DFT results

| Formula | Case | Theory | Remark | ΔE of dissociation at 0 K [eV] |
|---|---|---|---|---|
| gas-phase dissociation RhCp(CO)(PF3)⁺ → RhCp(CO)⁺ + PF3 | - | ωB97M-V//ωB97X-D3(BJ) | not checked against measurements | 1.67 |
| the gas-phase dissociation InMeCl2⁻ → InMeCl + Cl⁻ | - | ωB97M-V//ωB97X-D3(BJ) | not checked against measurements | 1.99 |
| the gas-phase dissociation AlPhCl⁺ → AlCl⁺ + Ph | - | ωB97M-V//ωB97X-D3(BJ) | not checked against measurements | 4.35 |
| gas-phase dissociation GeH2(NCMe)⁺ → GeH(NCMe)⁺ + H | NCMe: acetonitrile | ωB97M-V//ωB97X-D3(BJ) | not checked against measurements | 1.84 |
| gas-phase dissociation Hf(MeCp)2Me⁻ → Hf(MeCp)Me + MeCp⁻ | - | ωB97M-V//ωB97X-D3(BJ) | not checked against measurements; spin-contaminated | 3.21 |
| loss of NH3⁺ from gaseous BCl2(NH3)⁺ to leave neutral BCl2 | - | ωB97M-V//ωB97X-D3(BJ) | not checked against measurements | 5.75 |
| the gas-phase dissociation GaH3(NHMe2)⁺ (in loosely held pieces) → GaH3⁺ (as loosely held pieces) + HNMe2 | - | ωB97M-V//ωB97X-D3(BJ) | not checked against measurements | 3.15 |
| removal of a neutral SiCl3 fragment from Si3Cl8⁺ in vacuum to leave Si(SiCl3)Cl2⁺ | parent molecule: octachlorotrisilane | ωB97M-V//ωB97X-D3(BJ) | not checked against measurements | 1.32 |
| the gas-phase dissociation Hf(NH2)(NMe2)3⁻ → Hf(NH2)(NMe2)2⁻ + NMe2 | - | ωB97M-V//ωB97X-D3(BJ) | not checked against measurements; the ion is at best metastable | 3.17 |
| anion dissociation (SbF3⁻ → SbF2 + F⁻, gas phase) | - | ωB97M-V//ωB97X-D3(BJ) | not checked against measurements | 2.62 |
| gas-phase dissociation Si(nPr)F2⁻ → SiF2 + nPr⁻ | - | ωB97M-V//ωB97X-D3(BJ) | not checked against measurements | 3.30 |
| gas-phase dissociation SiH(NMe2)⁻ → SiH⁻ + NMe2 | - | ωB97M-V//ωB97X-D3(BJ) | not checked against measurements; more diffuse functions might bind the anion more; the ion is at best metastable | 2.96 |
| gas-phase dissociation SiHEt⁺ → SiEt + H⁺ | - | ωB97M-V//ωB97X-D3(BJ) | not checked against measurements | 8.65 |
| gas-phase dissociation Ta(OEt)⁻ → Ta⁻ + OEt | - | ωB97M-V//ωB97X-D3(BJ) | not checked against measurements; an atom's spin-orbit lowering may be too small; a structure keeps a stray imaginary mode | 4.72 |
| gas-phase dissociation ZnCl(OMe)⁻ → ZnCl + OCH3⁻ | - | ωB97M-V//ωB97X-D3(BJ) | not checked against measurements | 2.74 |
| the gas-phase dissociation CH2FBr⁻ (in loosely held pieces) → CH2F⁻ + Br | - | ωB97M-V//ωB97X-D3(BJ) | not checked against measurements | 3.31 |
| the gas-phase dissociation FeF(CO)⁺ → FeF + CO⁺ | - | ωB97M-V//ωB97X-D3(BJ) | not checked against measurements; a ground state's spin is unsure | 7.62 |
| gas-phase dissociation InBr3(PMe3)⁻ → InBr2(PMe3)⁻ + Br | - | ωB97M-V//ωB97X-D3(BJ) | not checked against measurements | 2.31 |
| formation of the H⁺ fragment ion from gaseous GeHF⁺ by neutral loss of GeF | - | ωB97M-V//ωB97X-D3(BJ) | not checked against measurements | 6.52 |
| dissociation of gas-phase WO2(OH)2⁺ into WO(OH)2⁺ and O | - | ωB97M-V//ωB97X-D3(BJ) | not checked against measurements | 4.10 |
| gas-phase dissociation AlMe3(CO)⁺ → AlMe3 + CO⁺ | - | ωB97M-V//ωB97X-D3(BJ) | not checked against measurements | 5.89 |
| the gas-phase dissociation TiEt⁺ (rearranged) → Ti + C2H5⁺ | - | ωB97M-V//ωB97X-D3(BJ) | not checked against measurements; a ground state's spin is unsure | 3.94 |
| gas-phase dissociation 4-CF3C6H4NH2⁺ → C7H5F3N (SMILES [NH]c1ccc(C(F)(F)F)cc1) + H⁺ | parent molecule: 4-(trifluoromethyl)aniline | ωB97M-V//ωB97X-D3(BJ) | not checked against measurements | 9.41 |
| gas-phase dissociation SiF(OMe)⁺ → Si(OMe) + F⁺ | - | ωB97M-V//ωB97X-D3(BJ) | not checked against measurements | 14.46 |